DFT results

Calculations on CCC(C)CCHCO/Ru(101̄1) with rev-vdW-DF2 yield a shortest adsorbate-to-substrate C–Ru bond distance of 1.92 angstrom, a shortest adsorbate-to-substrate O–Ru bond distance of 2.17 angstrom, a d_max(C-C) within the adsorbate of 1.50 angstrom, a C–H bond length in the adsorbate of 1.10 angstrom and a C–O bond length in the adsorbate of 1.35 angstrom.